Formula; Symmetry; Theory; Remark; Result
CaCdO2; No. 152; r2SCAN+rVV10; doubtful; hole effective mass (harmonic mean over directions) 3.653 m₀
ScSeCl; F-43m; vdW-DF-C09; -; "hole effective mass (harmonic mean over directions) 0.543 m₀; elastic constant C11 173.5 GPa; elastic constant C12 22.26 GPa; elastic constant C44 -3.27 GPa"
CdPb4S2Se3; No. 44; r2SCAN meta-GGA; doubtful; hole effective mass (harmonic mean over directions) 0.730 m₀
Na2HfSO6; No. 148; MS1; doubtful; hole effective mass (harmonic mean over directions) 2.119 m₀
BaSr2TiSn2O9; No. 156; GGA-PBEsol; doubtful; hole effective mass (harmonic mean over directions) 1.060 m₀
In2AlP2As; No. 156; r2SCAN meta-GGA; -; hole effective mass (harmonic mean over directions) 0.215 m₀
NaAsTi2O6; No. 12; GGA-PBEsol; -; "hole effective mass (harmonic mean over directions) 1.304 m₀; Hill-averaged shear modulus G_H 45.86 GPa; modulus of elasticity (Hill average) 115.8 GPa; VRH Poisson's ratio 0.262; polycrystalline longitudinal sound velocity 6.271 km s⁻¹"
Sc4Se3STe2; No. 5; vdW-DF3-opt1; -; hole effective mass (harmonic mean over directions) 0.234 m₀
Cs2TlPO4; Imm2; mTASK; doubtful; hole effective mass (harmonic mean over directions) 3.729 m₀
Be2Zn2S3Se; No. 6; r2SCAN+D4; -; hole effective mass (harmonic mean over directions) 0.522 m₀
Zn4SSeTe2; No. 38; DFT-LDA; -; hole effective mass (harmonic mean over directions) 0.204 m₀
CuMgZnAlS4; No. 82; LMBJ; doubtful; hole effective mass (harmonic mean over directions) 2.555 m₀
PbB2S4; No. 97; SCAN; doubtful; hole effective mass (harmonic mean over directions) 0.581 m₀
Cu2CaSiSe4; I-42m; r2SCAN meta-GGA; -; hole effective mass (harmonic mean over directions) 0.733 m₀
RbNa2CuO2; No. 139; r2SCAN meta-GGA; doubtful; hole effective mass (harmonic mean over directions) 2.728 m₀
MgHgZn2Se4; I-42m; r2SCAN+D4; -; hole effective mass (harmonic mean over directions) 0.312 m₀